Calculated properties

crystal; system; theory; remark; reaction energy (electronic) [eV]; Gibbs free energy change at 200 °C for gaseous reactants and products each at 1 bar [eV]; Gibbs free energy change at 300 °C for gaseous reactants and products each at 1 bar [eV]; Gibbs free energy change at 400 °C for gaseous reactants and products each at 1 bar [eV]
reaction Ir(acac)3(g) + 9/2 Al(CH3)2Cl(g) → IrAl3(s) + 3/2 AlCl3(g) + 3 CH2CCHCCH(g) + 6 CO(g) + 27/2 H2(g) + 3 CH3(g); acac: acetylacetonate; RPBE//rev-vdW-DF2; this method missed its lab check, putting depositions too far uphill; 24.09; 6.78; 3.89; 1.00